Computed values

compound & space group & system & functional & remark & m$_{e}$* [m0] \\
\hline
PbSO3 & P21/m & - & r²SCAN & - & 0.69 \\
orthorhombic BAlN$_{2}$ & Pca2$_{1}$, No. 29 & - & r²SCAN & - & 0.69 \\
RbInAs & C2/m & - & HSE06 & doubtful & 0.21 \\
tetragonal AgAlGeS$_{4}$ & I$\bar{4}$, No. 82 & +1% uniaxial deformation along [001] & r²SCAN & doubtful & 1.12 \\
monoclinic Zn$_{2}$HgSe$_{2}$Te & Cm, No. 8 & - & LDA+U & - & 0.05 \\
trigonal Rb$_{3}$Na$_{3}$Cd$_{6}$AsP$_{5}$ & P31m, No. 157 & - & r²SCAN & - & 0.08 \\
B4 MgSe & - & -2.25% uniaxial deformation along [11$\bar{2}$0] & WC & - & 0.18 \\
CaGe2S3 & I4/mmm & - & r²SCAN & - & 0.16 \\
perovskite CsCaH$_{3}$ & Pm$\bar{3}$m, No. 221 & - & LAK & - & 0.47 \\
rhombohedral Sn$_{3}$PtS$_{7}$Te & R3m, No. 160 & +3% strain along [0001], no Poisson relaxation & vdW-DF-C09 & doubtful & 0.69 \\
monoclinic Sr$_{3}$V$_{2}$O$_{8}$ & C2, No. 5 & under biaxial strain of +1.6% in the (001) plane & LDA & doubtful: the differences between the cells may be largely numerical noise or rounding & 1.89 \\
tetragonal CBrN & I4mm, No. 107 & - & rVV10 & - & 0.68 \\